Computed values

| formula | symmetry | case | method | remark | result |
|---|---|---|---|---|---|
| CoCuInBi(110) surface | Pmc2_1 | 6.4 Å thick film | BEEF-vdW | - | mean density of states in a window of roughly ±0.2 eV centred on EF 0.750 states/eV per atom; spin polarisation of the electronic states near the Fermi level -42.65 %; largest atomic spin magnetic moment 1.184 Bohr magnetons |
| AuCu | R-3m | (10-10) surface, 12.2 Å film | r²SCAN+SOC | - | mean density of states in a window of roughly ±0.2 eV centred on EF 0.298 states/eV per atom |
| Pd3CuIn2 | P4/mmm | - | HSE06 | - | mean density of states in a window of roughly ±0.2 eV centred on EF 0.320 states/eV per atom |
| Li2CuSn2 | - | (001) film, about 10 Å thick, with Ag for the outermost Li | r²SCAN | doubtful | mean density of states in a window of roughly ±0.2 eV centred on EF 0.386 states/eV per atom |
| Sc3Pd2 | P4/mbm | - | PBEsol | - | mean density of states in a window of roughly ±0.2 eV centred on EF 1.058 states/eV per atom |
| Fe2TlS2(100) surface | I4/mmm | 5.4 Å thick film | BEEF-vdW | doubtful | mean density of states in a window of roughly ±0.2 eV centred on EF 0.594 states/eV per atom; spin polarisation of the electronic states near the Fermi level -42.54 %; largest atomic spin magnetic moment 1.897 Bohr magnetons |
| L10 PdCd | - | - | r²SCAN | - | mean density of states in a window of roughly ±0.2 eV centred on EF 0.246 states/eV per atom; Fermi-surface average of vF 11.23 10⁵ m/s |
| Sr2InAs2(100) surface | Cmc2_1 | 6.5 Å thick film | optB88-vdW | - | mean density of states in a window of roughly ±0.2 eV centred on EF 0.271 states/eV per atom |
| SrAu6Si(10-10) surface | R-3m | 5.8 Å thick film | r²SCAN | doubtful | mean density of states in a window of roughly ±0.2 eV centred on EF 0.363 states/eV per atom |
| VMo3Ga2C2 | P3m1 | (11-20) surface, 6.0 Å film | r²SCAN | doubtful: the average over energy may be far from the value at the Fermi level itself, and can even change the other way | mean density of states in a window of roughly ±0.2 eV centred on EF 0.817 states/eV per atom |
| TaW3 | - | (010) film, about 9 Å thick ({110} on the underlying cubic axes), with Ti for the outermost Ta | PBEsol | - | mean density of states in a window of roughly ±0.2 eV centred on EF 0.806 states/eV per atom |
| Ag5Se(10-10) surface | P-62m | 17.5 Å thick film | PBEsol | - | mean density of states in a window of roughly ±0.2 eV centred on EF 0.274 states/eV per atom |
| CaPtAl(100) surface | Pnma | 7.1 Å thick film | HSE06 | - | mean density of states in a window of roughly ±0.2 eV centred on EF 0.573 states/eV per atom |
| Y2Rh2In(010) surface | Immm | 11.6 Å thick film | PBEsol | - | mean density of states in a window of roughly ±0.2 eV centred on EF 0.700 states/eV per atom |
| Sc3Zr | P63/mmc | (0001) surface, 7.6 Å film | PBEsol | - | mean density of states in a window of roughly ±0.2 eV centred on EF 1.777 states/eV per atom |
| La3AuGa2 | P4/mmm | (110) surface, 5.3 Å film | PBEsol | - | mean density of states in a window of roughly ±0.2 eV centred on EF 1.153 states/eV per atom |
| Y2CuSe | Cmcm | (100) surface, 3.9 Å film | HSE06 | - | mean density of states in a window of roughly ±0.2 eV centred on EF 0.851 states/eV per atom |
| AgCu5Zn4(110) surface | P4/mmm | 4.2 Å thick film | HSE06 | doubtful: the cells may differ in a second way, such as a distortion that only some of them made, so their differences needn't come from the stated change | mean density of states in a window of roughly ±0.2 eV centred on EF 0.337 states/eV per atom |
| MoCuAl4(101) surface | P4/mmm | 16.9 Å thick film | LDA | - | mean density of states in a window of roughly ±0.2 eV centred on EF 0.593 states/eV per atom |
| NaCl-type GaTe | - | - | HSE06 | - | mean density of states in a window of roughly ±0.2 eV centred on EF 0.362 states/eV per atom; Fermi-surface average of vF 12.49 10⁵ m/s |
| Pt5Sn(100) surface | C2/m | 12.5 Å thick film | HISS | - | mean density of states in a window of roughly ±0.2 eV centred on EF 0.551 states/eV per atom |
| RuNi4Al5(100) surface | C2/m | 11.8 Å thick film | r²SCAN | - | mean density of states in a window of roughly ±0.2 eV centred on EF 0.410 states/eV per atom |
| V4GaGeC2(11-20) surface | P-6m2 | 7.3 Å thick film | HSE06 | - | mean density of states in a window of roughly ±0.2 eV centred on EF 0.466 states/eV per atom |
| Ti2Bi | I4/mmm | - | r²SCAN | - | mean density of states in a window of roughly ±0.2 eV centred on EF 1.048 states/eV per atom |